Fe2AlSi(110) surface (space group P4/mmm, #123), 7.9 Å film by PBEsol → work function 4.9 eV
HfS2, P-on-S substitution in a sheet, 1 in 24 by r2SCAN (remark: doubtful) → work function 6.7 eV
La2Pt3PdSn2 (space group P3m1), (11-20) surface, 4.6 Å film by PBEsol → work function 3.4 eV
Au2SnSb (space group R-3m), (11-20) surface, 6.1 Å film by HSE06 → work function 4.7 eV
HfCu4Zn4(100) surface (space group I4/mmm, #139), 16.8 Å film by r2SCAN → work function 4.7 eV
AuCu2In4 (space group C2/m), (100) surface, 3.6 Å film by r2SCAN → work function 4.0 eV
BiTeS(010) surface (space group C2/m, #12), 6.4 Å film by rMS-RPBEl → work function 3.9 eV
CaMgAuIn, (110)-oriented film, about 12 Å thick (on the ordered crystal's own axes), with Zn for the outermost In by optB88-vdW → work function 4.0 eV
Pd4Cu3Al2(11-20) surface (space group P-3m1, #164), 8.4 Å film by PBEsol → work function 4.8 eV
LuCuIn(10-10) surface (space group P-62m, #189), 6.3 Å film by r2SCAN → work function 3.5 eV
ScAsS (space group P4/nmm), (100) surface, 9.1 Å film by r2SCAN → work function 5.0 eV
YRh4Ge2(001) surface (space group P42/mnm, #136), 3.8 Å film by HSE06 → work function 4.5 eV
HfPdNiAl(11-20) surface (space group P-6m2, #187), 10.4 Å film by PBEsol → work function 4.5 eV
Rh4Pt5Zn(110) surface (space group P4/mmm, #123), 3.9 Å film by HSE06 → work function 5.5 eV
Ca4AuSnN2(110) surface (space group Amm2, #38), 7.1 Å film by PBEsol → work function 3.4 eV
Mg5LaAg4(101) surface (space group P4/mmm, #123), 9.7 Å film by r2SCAN → work function 3.6 eV
IrRh2CoAl4(10-10) surface (space group R-3m, #166), 3.6 Å film by PBEsol → work function 4.6 eV
Sc2NiAs, (010)-oriented film, about 9 Å thick (on the ordered crystal's own axes), with Au for the outermost Ni by HSE06 → work function 4.0 eV
ZrNiAuAl, (10-10)-oriented film, about 11 Å thick, with Pd for the outermost Au by HSE06 → work function 3.6 eV
Ge2Te3 (space group R-3m, #166), 2D form, 2 layers by rev-vdW-DF2 → work function 5.1 eV
Mg3Ge2 (space group P43212), (101) surface, 9.9 Å film by LDA → work function 4.0 eV
Sr2Rh (space group Fm-3m), (111) surface, 8.3 Å film by r2SCAN → work function 2.4 eV
Co3Pt2Ni4(110) surface (space group C2/m, #12), 9.7 Å film by HSE06 → work function 4.4 eV
Hf2Au8Zn(001) surface (space group Immm, #71), 19.0 Å film by HSE06 → work function 4.2 eV
LaRuIrB2(100) surface (space group I-4m2, #119), 3.9 Å film by LDA → work function 4.9 eV
RhPt (space group P4/nmm), (110) surface, 7.7 Å film by PBEsol → work function 5.5 eV
ZrNbCAs (space group P-3m1), (11-20) surface, 5.0 Å film by HSE12s → work function 3.9 eV
VCl3 (space group C2/m, #12), 2D form, 1 layer by rVV10 → work function 6.1 eV
rock-salt AmP(001) surface, 8.4 Å film by PBEsol → work function 3.7 eV
CaZn2AlSi, (100)-oriented film, about 12 Å thick ({100} on the underlying tetragonal axes), with Sr for the outermost Ca by PBEsol → work function 3.7 eV
TaNbSn(110) surface (space group I4mm, #107), 12.4 Å film by PBEsol → work function 4.5 eV
CoNi2(0001) surface (space group P-3m1, #164), 12.0 Å film by r2SCAN → work function 4.7 eV